First-principles data

With Tersoff (force field), we obtain for Ge5Si (No. 119) (+1.6% biaxial strain in the (001) plane, other dimensions held) an elastic strain energy of 6.404 meV per atom and an avg. in-plane stress (+ = tension) of 2.803 GPa.
With r2SCAN, we obtain for B20 RuGe (-1% uniaxial strain along [110]) an elastic strain energy of 1.099 meV per atom and an axial stress under uniaxial loading (tensile positive) of -2.479 GPa.
With PET-OMAD-S (machine-learned potential), we obtain for L12 TiRh3 (+1.5% uniaxial strain along [001]) an elastic strain energy of 2.274 meV per atom and an axial stress under uniaxial loading (tensile positive) of 3.579 GPa.
With PBEsol, we obtain for Na3MoO3F3 (No. 146) (-4.5% biaxial strain in the (0001) plane, other dimensions held) an elastic strain energy of 23.48 meV per atom and an avg. in-plane stress (+ = tension) of -7.049 GPa.
Calculations on chalcopyrite-type ZnGeP2 (-1% biaxial strain in the (001) plane) with PBEsol yield an elastic strain energy of 1.689 meV per atom and an avg. in-plane stress (+ = tension) of -1.392 GPa.
Calculations on SiC (No. 65) (+6.75% shear strain between [010] and [100]) with PBEsol+D3 yield an elastic strain energy of 2.332 meV per atom and a σ_shear of 0.828 GPa.
Calculations on Ca2CdIBr5 (No. 8) (+2.4% uniaxial strain along [010]) with vdW-DF-C09 yield an elastic strain energy of 1.882 meV per atom and an axial stress under uniaxial loading (tensile positive) of 0.801 GPa.
Calculations on MnZn2CoSe4 (No. 111) (+0.75% uniaxial strain along [001]) with MACE-MPA-0 (machine-learned potential) (remark: doubtful: it relaxed to a cell whose proportions differ from the given one's by over 8%) yield an elastic strain energy of 0.113 meV per atom and an axial stress under uniaxial loading (tensile positive) of 0.211 GPa.
With PET-OMat-S (machine-learned potential), we obtain for WMoIrCo (Pmmm) (-1.2% biaxial strain in the (001) plane) an elastic strain energy of 5.898 meV per atom and an avg. in-plane stress (+ = tension) of -5.690 GPa.
Calculations on CsLiGeF6 (No. 149) (-1.5% biaxial strain in the (0001) plane) with optB88-vdW yield an elastic strain energy of 1.401 meV per atom and an avg. in-plane stress (+ = tension) of -0.893 GPa.
Calculations on GaO (No. 44) (+1% uniaxial strain along [010], other dimensions held) with LDA yield an elastic strain energy of 0.438 meV per atom and an axial stress under uniaxial loading (tensile positive) of 1.002 GPa.
With optPBE-vdW, we obtain for ordered Mg0.5Zn0.5Se (No. 160) (+3% biaxial strain in the (0001) plane, other dimensions held) an elastic strain energy of 15.25 meV per atom and an avg. in-plane stress (+ = tension) of 3.077 GPa.
With PBEsol, we obtain for ordered Cs1.5Rb0.5Te (No. 115) (+0.75% biaxial strain in the (001) plane) an elastic strain energy of 0.379 meV per atom and an avg. in-plane stress (+ = tension) of 0.147 GPa.
Calculations on Cs3Au2I (No. 71) (-3% uniaxial strain along [001]) with r²SCAN+SOC yield an elastic strain energy of 1.031 meV per atom and an axial stress under uniaxial loading (tensile positive) of -0.208 GPa.
Calculations on BaSe2S (P-421m) (-2% uniaxial strain along [100]) with rSCAN yield an elastic strain energy of 1.129 meV per atom and an axial stress under uniaxial loading (tensile positive) of -0.643 GPa.
With r²SCAN+D4, we obtain for GaAs (No. 136) (+3.6% biaxial strain in the (001) plane) an elastic strain energy of 25.21 meV per atom and an avg. in-plane stress (+ = tension) of 4.514 GPa.
With PET-OMat-S (machine-learned potential), we obtain for zinc-blende CdS (F-43m) (+4.5% shear strain between [110] and [001]) an elastic strain energy of 4.351 meV per atom and a σ_shear of 1.172 GPa.
Calculations on Ag2SnPbBr6 (No. 8) (+2% biaxial strain in the (001) plane, other dimensions held) with SevenNet-0 (machine-learned potential) yield an elastic strain energy of 3.230 meV per atom and an avg. in-plane stress (+ = tension) of 0.322 GPa.
Calculations on Ga3P2As (P3m1) (-2.25% biaxial strain in the (0001) plane, other dimensions held) with PBEsol yield an elastic strain energy of 14.63 meV per atom and an avg. in-plane stress (+ = tension) of -5.040 GPa.
Calculations on Cu2ZnSnSe4 (I-42m) (-2% biaxial strain in the (110) plane) with LDA yield an elastic strain energy of 6.863 meV per atom and an avg. in-plane stress (+ = tension) of -2.455 GPa.
With PBEsol, we obtain for Mo3WO12 (Cm) (+1.2% biaxial strain in the (001) plane) an elastic strain energy of 1.721 meV per atom and an avg. in-plane stress (+ = tension) of 1.517 GPa.
Calculations on wurtzite MgSe (No. 186) (+1.5% uniaxial strain along [11-20], other dimensions held) with SevenNet-0+D3(BJ) (machine-learned potential) yield an elastic strain energy of 1.305 meV per atom and an axial stress under uniaxial loading (tensile positive) of 1.086 GPa.
Calculations on Rb2Cu2HfS4 (No. 21) (+3% uniaxial strain along [001]) with PBEsol yield an elastic strain energy of 4.592 meV per atom and an axial stress under uniaxial loading (tensile positive) of 2.071 GPa.
With PBEsol, we obtain for Ca2Mg2Au4AlGa (C222) (-3% biaxial strain in the (010) plane) an elastic strain energy of 10.60 meV per atom and an avg. in-plane stress (+ = tension) of -2.839 GPa.